| Crystal | Symmetry | Theory | Result |
|---|---|---|---|
| Y2Ni2Al3Ga | No. 8 | DFT (r2SCAN) | volumetric mass density 5.266 g/cm3; mean nearest-neighbour distance 2.543 Å; a 10.30 Å; lattice constant b 4.022 Å; length of lattice vector c 6.789 Å; interaxial angle β in the conventional cell 90.17 degrees |
| In3AlGaP2As3 | No. 6 | hybrid DFT (HSE06) | volumetric mass density 4.809 g/cm3; mean nearest-neighbour distance 2.501 Å; a 7.165 Å; lattice constant b 4.137 Å; length of lattice vector c 17.13 Å; interaxial angle β in the conventional cell 98.02 degrees |
| RhIrPt2 | No. 22 | DFT (r2SCAN) | volumetric mass density 19.49 g/cm3; mean nearest-neighbour distance 2.739 Å; Pt–neighbour distance averaged over the 12 closest atoms 2.743 Å; Ir–neighbour distance averaged over the 12 closest atoms 2.743 Å |
| Sr4Ni4Sn7Si | No. 8 | DFT (PBEsol) | volumetric mass density 6.526 g/cm3; mean nearest-neighbour distance 2.690 Å; a 9.093 Å; lattice constant b 8.873 Å; length of lattice vector c 9.388 Å; interaxial angle β in the conventional cell 104.0 degrees |
| TiSn2TaSe5S3 | No. 6 | r²SCAN+D3(BJ) | volumetric mass density 5.577 g/cm3; mean nearest-neighbour distance 2.529 Å; a 6.007 Å; lattice constant b 3.613 Å; length of lattice vector c 13.14 Å; interaxial angle β in the conventional cell 90.47 degrees |
| BaCa4Se5 | No. 12 | hybrid DFT (HSE06) | volumetric mass density 4.070 g/cm3; mean nearest-neighbour distance 2.969 Å; a 14.28 Å; lattice constant b 4.297 Å; length of lattice vector c 10.58 Å; interaxial angle β in the conventional cell 119.5 degrees |
| Rb2ScSbTe4 | No. 10 | DFT (r2SCAN) | volumetric mass density 4.873 g/cm3; mean nearest-neighbour distance 3.164 Å; a 7.730 Å; lattice constant b 4.421 Å; length of lattice vector c 8.824 Å; interaxial angle β in the conventional cell 106.6 degrees |
| Ti2MoP2 | No. 127 | DFT (r2SCAN) | volumetric mass density 5.974 g/cm3; mean nearest-neighbour distance 2.485 Å; a 6.395 Å; length of lattice vector c 3.447 Å; Mo–neighbour distance averaged over the 4 closest atoms 2.473 Å |
| Sc5CuSe2S6 | No. 160 | hybrid DFT (HSE06) | volumetric mass density 3.448 g/cm3; mean nearest-neighbour distance 2.469 Å; a 7.582 Å; length of lattice vector c 18.53 Å; S–neighbour distance averaged over the 4 closest atoms 2.547 Å; Se–neighbour distance averaged over the 4 closest atoms 2.649 Å |
| Sr5CaSeTe5 | Cm | hybrid DFT (HSE06) | volumetric mass density 4.646 g/cm3; mean nearest-neighbour distance 3.211 Å; a 8.065 Å; lattice constant b 13.95 Å; length of lattice vector c 8.061 Å; interaxial angle β in the conventional cell 109.6 degrees |
| Sc8C2BiPb3 | No. 38 | DFT (r2SCAN) | volumetric mass density 6.648 g/cm3; mean nearest-neighbour distance 2.484 Å; a 6.349 Å; lattice constant b 6.349 Å; length of lattice vector c 15.05 Å; Pb–neighbour distance averaged over the 9 closest atoms 3.142 Å |
| Rb2SSe2 | Cmc21 | DFT (r2SCAN) | volumetric mass density 3.531 g/cm3; mean nearest-neighbour distance 2.685 Å; a 7.746 Å; lattice constant b 11.16 Å; length of lattice vector c 7.852 Å; S–neighbour distance averaged over the 2 closest atoms 2.247 Å |